{"compound": "BiSeCl", "space_group": "P2_1/m", "method": "PBE0", "optical absorption threshold at 10 per micron [eV]": 3.840, "optical reflectivity at a wavelength of 589 nm [%]": 21.58, "refractive index n (λ = 589 nm)": 2.735, "k (589 nm)": 0.000, "refractive index n (λ = 193 nm)": 1.732, "k (193 nm)": 2.873}
{"compound": "Sc2SbSe", "space_group": "R-3m", "system": "lattice parameters set to Sc2SbTe values", "method": "r2SCAN meta-GGA", "mean density of states in a window of roughly ±0.2 eV centred on EF [states/eV per atom]": 0.560, "average electron speed at the Fermi level [10⁵ m/s]": 4.463, "Hill-averaged shear modulus GH [GPa]": 33.87, "Hill-averaged Young's modulus [GPa]": 81.35, "elastic constant C11 [GPa]": 87.16, "elastic constant C12 [GPa]": 21.68}
{"compound": "Mn2FeSi", "space_group": "I4/mmm", "method": "DFT-LDA", "remark": "without LO-TO splitting", "highest phonon wavenumber at q = 0 (without LO–TO splitting) [cm-1]": 387}
{"compound": "Lu3CP", "space_group": "Cmcm", "method": "DFT (PBEsol)", "wavenumber of the lowest-lying optical phonon at the Brillouin zone centre (negative if imaginary) [cm-1]": 59.67}
{"compound": "Sr2CaBN3", "space_group": "P4/mmm", "method": "r2SCAN meta-GGA", "calculated minimum direct band gap [eV]": 1.237}
{"compound": "Zr4PSe5", "space_group": "C2/m", "system": "+1.6% biaxial strain parallel to (001)", "method": "DFT (PBEsol)", "mean density of states in a window of roughly ±0.2 eV centred on EF [states/eV per atom]": 0.349, "energy relative to the unstrained structure [meV per atom]": 5.509, "average in-plane stress (σxx + σyy)/2 (tensile > 0) [GPa]": 2.431}
{"compound": "NbTa2W5", "space_group": "Pm", "method": "DFT (PBEsol)", "ΔHf [eV/atom]": -0.08}
{"compound": "SnHgSeTe", "space_group": "I-4m2", "method": "DFT (PBEsol)", "mass per unit volume [g/cm^3]": 8.173, "mean nearest-neighbor separation [Å]": 2.905, "a [Å]": 5.985, "c lattice constant [Å]": 11.93, "average distance from the Hg site to its 6 nearest neighbors [Å]": 2.990}